Q: What does PBEsol ΔSCF on r²SCAN+rVV10 geometries give for a Mg atom (bonded to 2 C, and to 3 O of the surface) of intact adsorbed Mg(EtCp)2 on hydroxylated α-Al2O3(0001), with 15.3 bridging OH per nm² (coverage 0.73 per nm²) (remark: its lab check passed, but had no case like this; partly dissociated, with a bond stretched by over 18%; its calibration, in a metal, may not carry over)?
A: The Mg 2p3/2 core ionization energy (relative to the vacuum level of the surface with no adsorbate, calibrated using one experimental peak) is 53.62 eV.

Q: What does optB88-vdW//rev-vdW-DF2 give for the reaction H2* → 2 H* on Si-terminated tetragonal WSi2(112) precovered with 9.6 N per nm² (1.24 nm² of surface per periodic cell) (remark: the same calculation in rev-vdW-DF2 missed its lab check on clean surfaces' barriers; the surface itself rearranges; the layer has a lower arrangement that the search missed; counts from the reactant's rearranged layer; the top may be too high, as its layer is in a higher form than the reactant's; may include a further rebuilding of the surface)?
A: The Ea,rev (from separately adsorbed products) is 4.42 eV.

Q: What does r2SCAN meta-GGA give for vacancy-assisted antimony migration in TaN (space group P-6m2) (on the Ta sublattice, in a pair with one Ta vacancy) (remark: not checked against measurements; activation energies built on it missed their lab check)?
A: The migration barrier within the (001) plane is 3.88 eV, the upper limit on the migration energy for diffusion in all three dimensions is 4.31 eV and the maximum saddle-point energy of the dopant-moving jumps, with the lowest dopant–vacancy pair as zero is 1.70 eV.

Task: estimate the B3LYP-D4/C-PCM result for the seventh transition state in the aqueous cleavage of the Si-N bond of Si(NH2)2(OH)-NHSiH3 (a cluster model of silicon nitride) by HF (2 further explicit waters, etchant at 1 mol/L, associative path; at this point: Si-N breaks).
Answer: length of the Si–N bond to the leaving group 2.530 Å and magnitude of the imaginary frequency ν‡ 86 cm^-1

Task: estimate the r²SCAN+rVV10 result for the etch step (*Ge)3GeBr + HBr(g) → (*Ge)2GeBr2 + *GeH (HBr breaking the Ge-Ge back bond) on H-Ge(111) surface with each top Ge atom singly terminated (computational cell spanning 1.25 nm² in the surface plane) (remark: this method missed its lab check on barriers).
Answer: ΔE‡ relative to the adsorbed reactants 1.93 eV, ΔETS vs. isolated reactants 1.71 eV and backward activation energy Ea,b 1.23 eV

Task: estimate the r2SCAN meta-GGA result for migration of the carbon interstitial in Mo3Al (space group Pm-3n) (at the highest-energy saddle point for 3D diffusion, C coordinated by 3 Mo and 2 Al).
Answer: lower C vibrational frequency ħω normal to the jump path in a rigid host lattice 41 meV and ħω of C (stiffer of two modes perpendicular to the path, fixed host) 93 meV

Q: What does LAK on r²SCAN geometries give for an O atom (bonded to 1 In, 2 Ga and 1 Zn; 3.42 Å from the defect) at an O vacancy holding two H (charge +2; as one H on metal and a hydroxyl; the missing O was bonded to 3 In and 1 Zn; nearest metals In at 2.2 Å, In at 2.4 Å, Zn at 2.5 Å, In at 3.1 Å and In at 3.2 Å) in amorphous indium gallium zinc oxide with an atomic ratio of In:Ga:Zn = 1:3:6 (remark: such values missed their lab check; a learned potential made the glass)?
A: The ¹⁷O quadrupolar coupling constant C_Q is -1.59 MHz.

Q: What does HSE06 hybrid DFT give for a missing oxygen atom with 2 added fluorine atoms near the Si(001)/Al2O3 interface (depth 0.2 Å into a-Al2O3 above interface 1, the upper Si(001) face) (remark: one site in one model; shallow levels aren't counted)?
A: The most stable charge state over the full Si bandgap is 0.00 e.

Task: estimate the RPBE on r²SCAN geometries result for dissolved Cd in CoSi2 (space group Fm-3m) (rich limits set by the pure elements or spontaneous vacancies, ignoring other compounds) (remark: not checked against measurements).
Answer: Q_int (equilibrium, Co-rich, from the most stable site) 3.83 eV and Q_int (equilibrium, Si-rich, from the most stable site) 3.21 eV

Task: estimate the HSE06 on r²SCAN geometries result for bulk InSb (F-43m) in which 3.12% of the antimony sites are occupied by nitrogen (impurity density 4.5×10²⁰ cm⁻³) (neutral dopant repeated periodically, cell clamped at the dopant-free r2SCAN+rVV10 lattice, SO coupling ignored) (remark: not checked against measurements; the doped cell's gap is inverted; the doped cell is a semimetal).
Answer: change in energy on doping of the lowest level arising from the conduction band edge splitting -0.548 eV, CB-edge spectral weight in the lowest split level 64 %, ΔEC on doping, 2nd-lowest sublevel of the split edge 0.528 eV and spectral weight carried by the second-lowest level arising from the conduction-band-edge splitting 25 %

Q: What does PBEsol on rescaled r²SCAN geometries give for a single Cl atom inserted into amorphous Ta4N5 (in one cell, at the highest saddle of the easiest endless path, with nearby atoms Ta 2.36, N 2.38, N 2.43, N 2.52, N 2.52, Ta 2.58, Ta 2.63, Ta 2.99 Å away, without zero-point energy) (remark: not checked against measurements; a most stable site has a host atom moved to another place, and a lower one may have been missed; for H in metallic glasses such barriers are mostly above the measured ones; a learned potential made the glass)?
A: The energy barrier to diffusion E_diff is 4.20 eV.

Task: estimate the HSE06-D3(BJ)//r²SCAN+rVV10 result for the reaction Co* + 2 F* + SiCl4(g) → Co vacancy + CoFCl(g) + SiFCl3(g) at a top Co atom (originally bonded to 5 F) on CoF2(110) slab (simulation cell with a 1.25 nm² cross-section parallel to the surface) (remark: r2SCAN+rVV10 missed its lab check on which materials etch).
Answer: overall ΔE per removed atom 3.24 eV

Task: estimate the LAK result for a Ti vacancy in a stack of amorphous HfO2 and amorphous SiO2 between TiN(001) electrodes with 1.7 more O per nm² (4.2 Å inside the electrode from interface 1 (with the amorphous HfO2), at a site bonded to 6 N, 8.6×10¹³ per cm²) (remark: one site in one model; only its sign was checked against measurements).
Answer: ΔSBH for electrons (positive = increase in effective work function) -0.03 eV

Q: What does HSE06 hybrid DFT give for a titanium-on-hafnium substitution complexed with a gallium-on-hafnium substitution in ordered Hf0.5Zr0.5O2 (space group Pc) (polar orthorhombic phase, Hf and Zr in alternate (001) planes, charge 0, spin 1/2, about C1 symmetry, nucleus: Ti with 7 O at 1.85 to 2.38 Å, part of the defect, 1.85 Å from the atom with the most spin) (remark: a lower, rearranged state exists)?
A: The ∫(ρ↑ − ρ↓) dV over the atom's Voronoi cell is -0.036 electrons, the s-projected spin magnetization within the atom's PAW sphere is -0.002 electrons, the local p-channel spin population (PAW-sphere projection) is -0.004 electrons and the d-projected spin magnetization within the atom's PAW sphere is -0.034 electrons.

Task: estimate the RPBE//r²SCAN+rVV10 result for the reaction 1/2 Cl2(g) → Cl(surface) on Cl-covered diamond(100) at 2.0 Cl atoms/nm², starting from the clean (2×1) symmetric-dimer surface (simulation cell with a 1.01 nm² cross-section parallel to the surface) (remark: r2SCAN+rVV10 missed its lab check on metals; r2SCAN+rVV10's magnetism here may be an artefact).
Answer: average ΔE of reaction over the coverage range from zero to the present coverage -1.69 eV

Q: What does harmonic transition-state theory on RPBE//rev-vdW-DF2 give for SiH4* → SiH3* + H* on Si-terminated NbSi2(10-12) with 13.7 Si/nm² preadsorbed (1.53 nm² of surface per periodic cell) (remark: the layer has a lower arrangement that the search missed; the reactant is unbound in this method, so this means little)?
A: The log10 of the rate constant of the forward reaction in s⁻¹ at 200 °C is 3.2, the log10 of the rate constant of the forward reaction in s⁻¹ at 300 °C is 4.6 and the log10 of the rate constant of the forward reaction in s⁻¹ at 400 °C is 5.5.

Q: What does optB86b-vdW on r²SCAN geometries give for Ti migration by the vacancy mechanism in Ag (space group Fm-3m) (on Ag's site, paired with a vacancy of Ag) (remark: the same calculation in r2SCAN missed its lab check on differences between solutes)?
A: The activation energy of diffusion with equilibrium vacancies is 1.83 eV and the activation energy of diffusion at a fixed vacancy concentration is 0.89 eV.

Q: What does r2SCAN meta-GGA give for amorphous TiSi2O6 with one added Co atom (charge state +2, ground-state site in each structural model, averaged over models) (remark: a learned potential made the glass)?
A: The electrons lost by Co according to Bader charge analysis is 1.39 e and the spin moment of the whole cell (N↑ − N↓) is 3 μB.

Task: estimate the TASK on r²SCAN geometries result for Ge-doped cubic BN (F-43m) with 6.25% of the N sites substituted (5.3×10²¹ cm⁻³) (periodically repeated neutral impurity with -43m point symmetry, at the pure host's r2SCAN lattice constants, SOC not included) (remark: not checked against measurements; another form is close in energy, and other methods may prefer it; its carriers are neither clearly free nor bound; the valence band edge is ill-defined).
Answer: dopant-induced shift ΔE of the lowest-lying sublevel of the majority-spin valence-band edge -0.786 eV, spectral weight of the lowest level of the split valence band edge (majority spin) 59 %, energy of the second-lowest majority-spin VBM-derived level relative to the undoped VBM 2.214 eV and majority-spin spectral weight of the second-lowest level of the split valence band edge 34 %

Q: What does optB88-vdW//rev-vdW-DF2 give for the reaction CHOH* → CH* + OH* on Al-terminated D023-ZrAl3(110) (remark: the same calculation in rev-vdW-DF2 missed its lab check)?
A: The activation energy from the adsorbed reactant is 0.15 eV.

Q: What does r2SCAN meta-GGA give for a Si vacancy with added 2 H near the interface of SiO2 on the polar faces of 4H-SiC (0.7 Å inside 4H-SiC from interface 1, SiO2/4H-SiC on the (0001) Si face) (remark: one site in one model; not checked against measurements)?
A: The binding energy (positive if bound) relative to 2 separate atoms of interstitial H 7.0 Å into the 4H-SiC (Fermi level at the CBM of 4H-SiC) is 5.96 eV.

Q: What does GGA-PBEsol give for antipolar orthorhombic (Pbca) HfO2 with La on 6.25% of the cation sites and Ta on 6.25% of the cation sites (clamped to the polar phase's (001) plane at +2% biaxial strain, in its own lowest orientation, one quasi-random Hf28La2Ta2O64 cell) (remark: not checked against measurements)?
A: The relative energy with respect to the ferroelectric Pca2_1 film is -17.8 meV per formula unit.

Q: What does GGA-PBEsol give for diffusion of the interstitial O along the metastable form of the Σ5 (310)[001] symmetric tilt grain boundary in θ-CuAl2 (remark: not checked against measurements; metastable, as the host can rebuild around the defect)?
A: The migration barrier Em, [001] direction is 0.75 eV, the migration barrier Em, [1-30] direction is 1.93 eV, the migration barrier along the easiest direction, referenced to bulk is -0.43 eV and the migration barrier in the easiest direction minus the bulk's, plus the segregation energy is -0.69 eV.

Q: What does PBEsol on HSE06 geometries give for an iridium-on-hafnium substitution in monoclinic HfO2 (charge state -2, total spin 1/2, approximate point group C1) (remark: this charge is never the stable one)?
A: The total hafnium spin population is 0.01 electrons, the total iridium spin population is 0.76 electrons and the total oxygen spin population is 0.23 electrons.